[DFT (LDA)] beta-gallium selenide, Ru_{Ga} center, 1 in 16 (remark: doubtful: it includes the strain energy of another functional's geometry): substitution energy E_sub = 2.81 eV
[PET-OMAD-S (machine-learned potential)] CaPt4Sn2Y [P-6m2], Au_{Pt} center (next to 3 Ca, 4 Pt, 3 Sn and 1 Y), 1 in 16: substitution energy E_sub = 0.36 eV
[DFT-HSE06] CdGa4P4S [Cm], Hg_{Ga} center (site 2 of 4), 1 in 12 (remark: doubtful: it includes the strain energy of another functional's geometry): substitution energy E_sub = 2.40 eV
[optB88-vdW] Bi2GeSb2Te7 [P-3m1], As_{Te} center (next to 3 Sb), 1 in 21 (remark: doubtful: it includes the strain energy of another functional's geometry): substitution energy E_sub = 0.75 eV